First-principles data

[r2SCAN+SOC] (101̄0)-oriented hexagonal Au₂Ag₇ surface (P6̄2m), 6.9 Å thick (remark: doubtful: it includes the strain energy of another functional's geometry): specific surface energy = 0.96 J/m²